Calculated properties

Formula  Symmetry  System  Theory  Remark  Quadrupolar coupling constant CQ for nitrogen-14 [MHz]  net unpaired spin inside the atomic Voronoi polyhedron [electrons]
wurtzite AlN  P63mc  (Ca_Al–O_N) defect complex, charge +1, spin 1/2, about C1 symmetry, nucleus: N with 3 Al at 1.90 to 1.94 Å and 1 Ca at 2.22 Å, with the most spin  r²SCAN on HSE06 geometries  -  4.73  0.695
h-BN  -  (Mg_B–O_N) defect complex, at the measured lattice, charge -1, spin 1/2, about Cs symmetry, nucleus: N with 2 B at 1.38 to 1.39 Å and 1 Mg at 1.92 Å, 3.93 Å from the atom with the most spin, mean of 2 alike  r²SCAN on HSE06 geometries  -  -3.05  0.002
wurtzite GaN  P63mc  Al on Ga's site next to interstitial F, charge 0, spin 1/2, about Cs symmetry, nucleus: N with 3 Ga at 1.88 to 1.94 Å and 1 F at 2.10 Å, with the most spin  r²SCAN on HSE06 geometries  this charge is never the stable one  3.68  0.780